Calculated properties

formula; symmetry; system; method; remark; result
rock salt AlN with compensating vacancies on 4.17% of the cation sites and compensating vacancies on 4.17% of the N sites; -; fully relaxed Al46N46 supercell; LDA; the same calculation in r2SCAN+rVV10 missed its lab check; energy relative to the wurtzite phase 142.5 meV per formula unit
first transition state in the aqueous cleavage of the Si-Si bond of Si(SiH3)(OH)2-SiH3 (a cluster model of silicon) by OH⁻; -; "3 further explicit waters, etchant at 1 mol/L, associative path; at this point: Si-O forms"; ωB97M-V/SMD//B3LYP-D4; -; "Si-Si Wiberg bond order (bond to the leaving group) 0.92; intrinsic atomic orbital charge on the central Si 1.08 e; intrinsic atomic orbital charge on the leaving Si 0.31 e; Si-O Wiberg bond order (forming bond) 0.15"
the gas-phase dissociative electron attachment e⁻ + LaHEt2 → LaEt2 + H⁻; -; -; r2SCAN-D4//ωB97X-D3(BJ); not checked against measurements; thermochemical threshold energy at 0 K 2.22 eV
gaseous SbOBr2⁺; -; rearranged, cation of: dibromooxoantimony; ωB97M-V//ωB97X-D3(BJ); -; ground-state spin multiplicity 1
bare Ir(111) slab; -; "surface Ir atom (bonded to 9 Ir, and to O of the adsorbate; 0.1 Å above the adsorbate-free surface's top heavy atom) beside intact adsorbed EtOH, adsorption density 0.98 nm⁻²"; r2SCAN on r2SCAN+rVV10 geometries; -; "Bader charge of Ir (ground state) 0.11 e; Bader charge of Ir (with the core hole, counting its charge) -0.05 e"
interstitial N atom beneath the RuAl(100) surface with Al termination; -; most favorable subsurface site in the top 2.15 Å for the most weakly adsorbed atom at a coverage of 9.8 N atoms per nm² (7 per supercell), the rest left on the surface; BEEF-vdW on rescaled rev-vdW-DF2 geometries; the same calculation in rev-vdW-DF2 missed its lab check on pure metals; energy relative to N on the surface 1.43 eV
Ga,Sc-codoped m-ZrO2 (P21/c), 3.12% Ga and 3.12% Sc per cation site, compensating V_O on 1.56% of O sites; -; fully relaxed, single Zr30GaScO63 SQS; r2SCAN+rVV10; not checked against measurements; energy relative to the polar Pca21 phase -31.5 meV per formula unit
GaAs; F-43m, no. 216; Bi on As's site at the coherent twin boundary on (111), rotation twin boundary, defect charge 0, with respect to the same defect in the bulk; HSE06 on r2SCAN geometries (VASP); not checked against measurements; "site energy (1.2 Å from the fault's middle towards the cation face, in hexagonal stacking) -0.026 eV; site energy (2.1 Å from the fault's middle towards the anion face, in cubic stacking) -0.006 eV"
amorphous InGaZnO4 with a low mass density of 5.24 g cm⁻³; -; "O atom (bonded to 2 In, 1 Ga and 1 Zn; 2.93 Å from the defect) at an O vacancy holding two H (charge +2; as one H on metal and a hydroxyl; the missing O was bonded to 2 Ga and 1 Zn; nearest metals Ga at 1.9 Å, Ga at 1.9 Å, Zn at 2.6 Å, In at 3.6 Å and Ga at 3.8 Å)"; HSE06 on r2SCAN geometries; "such values missed their lab check; a learned potential made the glass"; quadrupole coupling C_Q of ¹⁷O 2.88 MHz
aqueous [Sn(H2O)6]⁴⁺; -; octahedral, singlet; ωB97M-V/SMD//B3LYP-D4 with no outer waters; -; "intrinsic atomic orbital charge on Sn 2.19 e; mean intrinsic atomic orbital charge per water ligand 0.30 e; intrinsic atomic orbital charge on the most positive H 0.482 e"
bcc Ta(110) / L12 Al3Sc(111) junction; -; sequence from the lowest layer up, 23:6 near-coincidence of surface cells, strains within 1.9%, 9° rotation between one crystal's close-packed rows and the next's; RPBE; "the same calculation in r2SCAN missed its lab check; an idealized interface"; work of adhesion (between the lower Ta and the upper Al3Sc) 2.72 J/m²
reconstruction of the F-bearing fluorinated (-111) facet of m-ZrO2, after HF adsorption (1.5 molecules nm⁻²); -; simulation cell with a 1.33 nm² cross-section parallel to the surface; r2SCAN+rVV10; from a provisional projection; "mean ICOHP of the intact back bonds to F, O before the modification (surface Zr bonded to 1 F of the added atoms) -3.83 eV; mean ICOHP of the intact back bonds to F, O after the modification (surface Zr bonded to 1 F of the added atoms) -3.56 eV"
O at the Σ3 (111)[1-10] symmetric tilt grain boundary of bcc W; -; most stable interstitial segregation site, A = 0.70 nm² per solute atom; r2SCAN; this method missed its lab check; segregation energy from an interstitial site in bulk W (negative if bound) -3.36 eV
Pt; Fm-3m, no. 225; free-standing 1.48 nm diameter [100] nanowire, 45-atom repeat unit; PBEsol; -; density of states at the Fermi level 2.46 states/(eV atom)
CH3CNHC on the (10-15) surface of ruthenium; -; -; r2SCAN+rVV10//rev-vdW-DF2; the same calculation in rev-vdW-DF2 missed its lab check; formation energy (against CH4(g), NH3(g) and H2(g)) 2.39 eV
CH3CH(a) → CH3(a) + CH(a) at the Si-terminated Mo5Si3(110) surface; -; -; r2SCAN+rVV10//rev-vdW-DF2; the same calculation in rev-vdW-DF2 missed its lab check; activation barrier from the adsorbed reactant 1.79 eV
NiSi2; Fm-3m, no. 225; free-standing 0.62 nm thick (111) film, 6 atomic planes, both surfaces ending in Si 0.78 Å above the adjacent Ni plane as cut, ordered O overlayer adsorbed on the upper surface at a coverage of 8 atoms nm⁻²; r2SCAN; -; density of states at the Fermi level (per atom of the conductor) 0.265 states/(eV atom)
zinc-blende SiGe; F-43m, no. 216; H(i)–Sn(Ge) complex, an ordered alloy, charge -1, atom: Si with 1 H at 1.60 Å, 3 Ge at 2.38 Å and 1 Sn at 2.72 Å, 1.6 Å from the defect; r2SCAN ΔSCF; "such values missed their lab check; one k-point can split like atoms by about 0.3 eV; the frozen core may make Si's shifts 10 to 20% too large"; "initial-state part of the Si 2p shift (relative to the perfect crystal) -0.59 eV; final-state (screening) part of the Si 2p shift (relative to the perfect crystal) 0.07 eV"
the gas-phase dissociative electron attachment e⁻ + HfS → Hf + S⁻; -; -; B2GP-PLYP-D3(BJ)//ωB97X-D3(BJ); "not checked against measurements; includes a large, rough spin-orbit shift; an atom's spin-orbit lowering may be too small"; thermochemical threshold energy at 0 K 4.10 eV
amorphous SiO2 with 4.1 OH per nm²; -; "O atom (in a molecule with no bond to the surface; bonded to 2 H; accepting an H bond from O, donating an H bond to O) of intact adsorbed H2O, coverage 0.69 per nm²"; HSE06 ΔSCF on r2SCAN+rVV10 geometries; "not checked against measurements; one small patch, and a learned potential made the glass; the surface is metastable, as it has a lower form"; core-level O 1s binding-energy shift (relative to O bonded to 2 H in gaseous H2O) -0.73 eV
scission of surface-bound Al(C2H5)Cl into surface-bound AlCl and C2H5 on the Al/Ir termination of IrAl(110); -; -; RPBE//rev-vdW-DF2; this method puts whole depositions too far uphill; reaction energy (each species adsorbed separately) -0.18 eV
otherwise clean Ge(001)-2×1 at ε∥ = +1.5%; -; reaction Cl* + H* → HCl(g) (recombinative desorption) at the two atoms of one dimer (Ge-Cl and Ge-H), cell cross-section 2.64 nm² parallel to the surface; transition-state theory on RPBE//r2SCAN+rVV10; "r2SCAN+rVV10 missed its lab check on barriers; the products lie above the transition state"; "log10 of the rate constant of crossing the barrier in s⁻¹ (300 °C) 1.3; log10 of the rate constant of crossing the barrier in s⁻¹ (400 °C) 3.1; log10 of the rate constant of crossing the barrier in s⁻¹ (500 °C) 4.4"
rutile TiO2; P42/mnm; Cu on Ti's site, charge -2, spin 1/2, about C2h symmetry, nucleus: O with 2 Ti at 1.85 Å and 1 Cu at 2.09 Å, 2.09 Å from the atom with the most spin, mean of 2 alike; DD-PBE0 on HSE06 geometries; -; "isotropic ¹⁷O hyperfine coupling a -8.07 MHz; axial ¹⁷O hyperfine coupling b (A∥ = a + 2b) -2.37 MHz; quadrupole coupling eQVzz/h of ¹⁷O -1.82 MHz; net spin on the atom (in its Voronoi cell) 0.009 electrons"
Mo(110) surface with a 1/2 ML (2×1) oxygen overlayer in threefold sites; -; "surface Mo atom (bonded to 2 O and 10 Mo, and to Ge of the adsorbate; 1.1 Å below the adsorbate-free surface's top heavy atom) beside reacted GeH4 (split into GeH3 (on Mo) and H (on Mo)), adsorption density 0.89 nm⁻²"; PBEsol ΔSCF on r2SCAN+rVV10 geometries; "its lab check passed, but had no case like this; other products may be lower"; "core-level Mo 3d5/2 binding energy (from the Fermi level, calibrated to one measured line) 228.18 eV; core-level Mo 3d5/2 binding-energy shift (relative to the substrate's own line) 0.29 eV"
the reaction SiCl4* → SiCl3* + Cl* on Si-terminated CoSi2(111); -; -; optB88-vdW//rev-vdW-DF2; the same calculation in rev-vdW-DF2 missed its lab check; "activation barrier from the adsorbed reactant 1.14 eV; energy of the transition state relative to the gas-phase reactant 0.63 eV"
polar orthorhombic HfO2 (space group Pca2_1) with 12.5% of the cations replaced by Sc and 6.25% of the anions replaced by F; -; 0 GPa, Hf28Sc4O60F4 quasirandom supercell, single configuration, single domain, 1-axis on the long axis, 3-axis on the polarization vector as defined from cubic fluorite; r2SCAN+rVV10; -; "clamped-ion piezoelectric constant e33 0.56 C/m²; internal-strain part of the piezoelectric constant e33 -1.74 C/m²; clamped-ion elastic constant C33 437 GPa"
amorphous In-Ga-Zn-O (In:Ga:Zn = 3:1:2); -; "O atom (bonded to 2 In, 1 Ga and 1 Zn; to 1 In, 1 Ga and 1 Zn without the defect; 3.01 Å from the defect) at an O vacancy holding two H (charge 0; as two H on metals; the missing O was bonded to 1 In, 1 Ga and 2 Zn; nearest metals Zn at 1.9 Å, Ga at 1.9 Å, Zn at 2.2 Å, In at 2.8 Å and Ga at 3.4 Å)"; LAK on r2SCAN geometries; "such values missed their lab check; a learned potential made the glass"; quadrupole coupling C_Q of ¹⁷O 4.15 MHz
gas-phase reaction InCl2(OMe) → InCl2 + OMe; -; -; PBE0-D3(BJ); not checked against measurements; "bond dissociation enthalpy at 298 K 257.7 kJ/mol; reaction entropy at 298 K and 1 bar 156 J/(mol K)"
O vacancy holding two H in amorphous In-Ga-Zn oxide (In:Ga:Zn = 5:1:3); -; averaged across sites; r2SCAN + transition-state theory; "a learned potential made the glass; not checked against measurements"; "log10 of the lowest-barrier hop's rate per second (charge 0, H moves among the metals, at 100 °C) 3.4; log10 of the lowest-barrier hop's rate per second (charge 0, H moves among the metals, at 250 °C) 6.3; log10 of the lowest-barrier hop's rate per second (charge 0, H moves among the metals, at 400 °C) 7.9"
clean (-111)-oriented monoclinic HfO2 surface; -; "surface Hf atom (bonded to 6 O, and to F of the adsorbate; 1.2 Å below the adsorbate-free surface's top heavy atom; one of 3 alike) beside reacted MoF6 (split into F5Mo (on Hf and O) and F (on Hf)), adsorption density 0.76 nm⁻²"; HSE06 ΔSCF on r2SCAN+rVV10 geometries; "its lab check passed, but had no case like this; other products may be lower; less sure for a transition metal in a compound"; core-level Hf 4f7/2 binding-energy shift (relative to the substrate's own line) 0.08 eV
GaPtLa; Pnma, no. 62; r²SCAN geometry, b < a < c setting; r2SCAN; -; "ballistic conductance per area (across the (001) plane) 0.294 ×10¹⁵ S/m²; ballistic conductance per area (across the (100) plane) 0.312 ×10¹⁵ S/m²; ballistic conductance per area (across the (010) plane) 0.344 ×10¹⁵ S/m²; ballistic conductance per area (across the (110) plane) 0.353 ×10¹⁵ S/m²; ballistic conductance per area (across the (101) plane) 0.307 ×10¹⁵ S/m²; ballistic conductance per area (across the (011) plane) 0.340 ×10¹⁵ S/m²"
gas-phase reaction ZnMeBr → ZnBr + Me; -; -; ωB97M(2)//PBE0-D3(BJ); the same calculation in ωB97M-V missed its lab check; bond dissociation enthalpy at 298 K 315.4 kJ/mol